adsorbate-free Rh(111), band of the Rh-C stretch of C bonded to Ni, O and Rh (mixed with the skeletal bend at Ni bonded to three C and three Rh; one mode per cell) at the reacting site after the step Ni(CO)4 → Ni(CO)3* + CO*, slab model with a cell area of 1.0 nm² by rev-vdW-DF2 (remark: the product may have lower forms) → average length of the stretching bonds 1.943 Å
adsorbate-free Mo(110), band of the antisymmetric C-H stretch of CH3 bonded to Mo and Si (2 modes per cell) at the reacting site after the step SiMe3(NMe2) → SiMe3* + NMe2*, slab model with a cell area of 1.1 nm² by rev-vdW-DF2 (remark: the product may have lower forms) → average length of the stretching bonds 1.103 Å
H-terminated Si(100)-(2×1) (one H per dimer atom), band of the Si-H stretch of SiH bonded to three Si (5 modes per cell) at the reacting site before the step Si-H* + Hf(MeCp)2Me(OMe) → Si-Hf(MeCp)2(OMe)* + CH4, slab model with a cell area of 1.2 nm² by r2SCAN+rVV10 → average length of the stretching bonds 1.493 Å, longitudinal interatomic force constant (Cartesian IFC) of the bond 16.1 eV/Å²
hydroxylated α-cristobalite SiO2(101) (single silanols, 4.9 OH/nm²), band of the O-H stretch of weakly hydrogen-bonded OH bonded to Al and Si (one mode per cell) at the reacting site before the step Al-O-H* + Hf(NMe2)4 → Al-O-Hf(NMe2)3* + HNMe2 (earlier: AlMe3 monomer binds at O-H and loses Me as CH4, then H2O replaces the grafted group's Me with OH, releasing CH4 (twice)), slab model with a cell area of 1.6 nm² by rev-vdW-DF2 → average length of the stretching bonds 0.989 Å
bare (010) surface of β-Ga2O3, band of the Si-O stretch of O bonded to two Ga and Si (one mode per cell) at the reacting site after the step SiMe3(NMe2) → SiMe3* + NMe2*, slab model with a cell area of 1.4 nm² by PBEsol (remark: the product may have lower forms) → average length of the stretching bonds 1.709 Å
amorphous InGaZnO4 slab bearing 6.9 OH per square nanometer of surface, band of the W-O stretch of O bonded to Ga and W (mixed with the Ga-O stretch of O bonded to Ga and W; one mode per cell) at the reacting site before the step O-H* + O-WF5* → (O)2WF4* + HF (earlier: WF6 binds at O-H and loses F as HF), slab model with a cell area of 1.2 nm² by rev-vdW-DF2 (remark: one small patch, and a learned potential made the glass) → average length of the stretching bonds 1.808 Å
hydroxylated α-Al2O3(0001), with 15.3 bridging OH per nm², band of the Mo-F stretch of F bonded to Mo (mixed with the Al-O stretch of OH bonded to two Al; one mode per cell) at the reacting site before the step O-H* + (O)2MoF4* → (O)3MoF3* + HF (earlier: MoF6 binds at O-H and loses F as HF, then the grafted group loses F as HF to another O-H), 1.4 nm² cell by r2SCAN+rVV10 → average length of the stretching bonds 1.911 Å, longitudinal interatomic force constant (Cartesian IFC) of the bond 15.5 eV/Å²
clean (-111) facet of m-HfO2, band of the antisymmetric Si-Cl stretch of Cl bonded to Si (one mode per cell) at the reacting site after the step SiCl4 → SiCl3* + Cl*, slab model with a cell area of 1.3 nm² by rev-vdW-DF2 (remark: the product may have lower forms) → average length of the stretching bonds 2.038 Å
AlN(10-10), clean surface, band of the antisymmetric Al-N stretch of N bonded to three Al and Hf (the 2nd highest in wavenumber of 3 such; one mode per cell) at the reacting site after the step Hf(NMe2)4 → Hf(NMe2)3* + NMe2*, slab model with a cell area of 0.9 nm² by r2SCAN+rVV10 (remark: the product may have lower forms) → average length of the stretching bonds 1.890 Å, longitudinal interatomic force constant (Cartesian IFC) of the bond 8.5 eV/Å²
TiN(100), clean surface, band of the Mo-O stretch of O bonded to Mo and Ti (the higher in wavenumber of 2 such; one mode per cell) at the reacting site after the step MoO2Cl2 → MoO2Cl* + Cl*, slab model with a cell area of 1.2 nm² by r2SCAN+rVV10 (remark: the product may have lower forms) → average length of the stretching bonds 1.793 Å, longitudinal interatomic force constant (Cartesian IFC) of the bond 27.4 eV/Å²
β-Si3N4(0001) (NH2: 6.0 nm⁻², NH: 6.0 nm⁻²), band of the Si-N stretch of NH2 bonded to Si (mixed with the motion of the slab's own bonds; 4 modes per cell) at the reacting site before the step N-H* + HfCl4 → N-HfCl3* + HCl, slab model with a cell area of 1.5 nm² by r2SCAN+rVV10 → average length of the stretching bonds 1.728 Å, longitudinal interatomic force constant (Cartesian IFC) of the bond 20.2 eV/Å²
SH/H-terminated Ge(100)-(2×1) (one of each per dimer, all SH on the same side of the dimer row), band of the antisymmetric C-H stretch of CH3 bonded to Si (6 modes per cell) at the reacting site after the step S-H* + SiMe3(NMe2) → S-SiMe3* + HNMe2, slab model with a cell area of 1.3 nm² by r2SCAN+rVV10 (remark: the product may have lower forms) → average length of the stretching bonds 1.093 Å, longitudinal interatomic force constant (Cartesian IFC) of the bond 30.2 eV/Å²
adsorbate-free Al(111), band of the C-C stretch of CH bonded to two C and Ru (mixed with the bend of CH bonded to two C and Ru; the higher in wavenumber of 2 such; 2 modes per cell) at the reacting site after the step RuCp2 → Ru(C5H5)* + C5H5*, slab model with a cell area of 1.1 nm² by r2SCAN+rVV10 (remark: the product may have lower forms) → average length of the stretching bonds 1.427 Å, longitudinal interatomic force constant (Cartesian IFC) of the bond 27.6 eV/Å², contrib. of named motion to band 76 %
adsorbate-free Cu(110), band of the Mo-O stretch of O bonded to Cu and Mo (one mode per cell) at the reacting site after the step MoO2Cl2 → MoO2Cl* + Cl*, slab model with a cell area of 1.1 nm² by PBEsol (remark: the product may have lower forms) → average length of the stretching bonds 1.741 Å
fluorinated monoclinic ZrO2(-111), with 18.0 F per nm², band of the Zr-F stretch of F bonded to two Zr (mixed with the antisymmetric Zr-F stretch of F bonded to three Zr; the lower in wavenumber of 2 such; 3 modes per cell), slab model with a cell area of 1.3 nm² by rev-vdW-DF2 → average length of the stretching bonds 2.084 Å
bare Ir(111), band of the antisymmetric C-H stretch of CH3 bonded to N (the highest in wavenumber of 3 such; one mode per cell) at the reacting site after the step Hf(NMe2)4 → Hf(NMe2)3* + NMe2*, 1.0 nm² cell by PBEsol (remark: the product may have lower forms) → average length of the stretching bonds 1.100 Å
adsorbate-free Ru(0001), band of the C-H stretch of CH2 bonded to C and two Ru (the lower in wavenumber of 2 such; 2 modes per cell) at the reacting site after the step Et* → CH2=CH2* + H* (earlier: Et is adsorbed alone), slab model with a cell area of 1.0 nm² by PBEsol (remark: the product may have lower forms) → average length of the stretching bonds 1.172 Å
4H-SiC(0001), with one OH on each top Si atom, band of the Si-O stretch of OH bonded to Si (the higher in wavenumber of 2 such; one mode per cell) at the reacting site after the step O-H* + Hf(NMe2)4 → O-Hf(NMe2)3* + HNMe2, 1.0 nm² cell by r2SCAN+rVV10 (remark: an idealized termination; the product may have lower forms) → average length of the stretching bonds 1.631 Å, longitudinal interatomic force constant (Cartesian IFC) of the bond 25.2 eV/Å², contrib. of named motion to band 76 %
adsorbate-free W(110), band of the antisymmetric W-C stretch of C bonded to O, Ru and three W (one mode per cell) at the reacting site after the step Ru(dmbd)(CO)3 → Ru(dmbd)(CO)2* + CO* (dmbd = 2,3-dimethylbutadiene), slab model with a cell area of 1.1 nm² by rev-vdW-DF2 (remark: the product may have lower forms) → average length of the stretching bonds 2.147 Å
clean Si0.5Ge0.5(001)-2×1, band of the Si-H stretch of SiH2 bonded to C and Si (2 modes per cell) at the reacting site after the step SiH3CH3(g) → SiH2CH3* + H* (at the two atoms of one dimer (bare Si and bare Si)), 2.5 nm² cell by r2SCAN+rVV10 (remark: the product may have lower forms) → average length of the stretching bonds 1.489 Å, longitudinal interatomic force constant (Cartesian IFC) of the bond 16.2 eV/Å²